DFT results

Sc10As3Se3 (No. 157), neutral V_Sc defect (15-fold site), cell size N_atoms = 48
functional: HSE03
density of states within about 0.4 eV of the Fermi level: 0.600 states/eV per atom

Au3InAl (010) (No. 11), 6.4 Å thick layer
functional: v2-sregTM
density of states within about 0.2 eV of the Fermi level: 0.393 states/eV per atom